Computed values

## Ag₂VPO₆ [C2/m]
DD-r2SCANH results
theoretical band gap: 3.9 eV